Calculations on a HfTaC$_{2}$(10$\bar{1}$0) slab [R$\bar{3}$m] (4.6 Å film) with PBEsol yield a specific surface energy of 4.27 J/m^2.
Calculations on a CaFI(11$\bar{2}$0) slab [P6$_{3}$/mmc] (8.3 Å film) with PBE yield a specific surface energy of 0.13 J/m^2.